DFT results

| crystal | symmetry | system | functional | remark | result |
|---|---|---|---|---|---|
| Ga₃Al₃Sb₂N₄ | #8 | - | PET-OMat-S (machine-learned potential) | - | volume per atom 15.5 Å3/atom |
| Ru-Co-Ni-Al compound Ru₄CoNiAl₆ | #65 | (001) plane strained biaxially by -1% | MACE-MPA-0 (machine-learned potential) | - | volume per atom 12.9 Å3/atom |
| La-Ag-Li compound LaAgLi | #187 | - | vdW-DF | - | elastic tensor component C13 30.00 GPa; elastic tensor component C33 39.65 GPa; elastic tensor component C44 20.70 GPa; polycrystalline Poisson's ratio ν (Hill average) 0.339; polycrystalline longitudinal sound velocity 3.177 km/s; polycrystalline transverse sound velocity 1.569 km/s |
| Al5PAs4 | I-4m2 | on the lattice of Ga5PAs4 | DFT (PBE) | - | mean distance to the closest neighbouring atom 2.462 Å; ⟨d⟩ from the Al site to its 4 NNs 2.468 Å |
| AlGaN₂ (aluminum gallium nitride) | #156 | - | MS2 | - | theoretical bandgap 2.87 eV |
| K3NaCuCl6 | R-3m | - | DFT-LDA | doubtful: the average over energy may be far from the value at the Fermi level itself, and can even change the other way | degree of spin polarisation around E_F -28.44 % |
| PbHgSSe | #123 | - | DFT (r2SCAN) | - | DOS within ~0.2 eV of E_F 0.245 states/eV per atom; average Fermi velocity 6.335 10⁵ m/s |
| CuBiSCl₂ | #63 | - | PBEsol+D3(BJ) | doubtful | hole effective mass (harmonic mean over directions) 1.160 m₀ |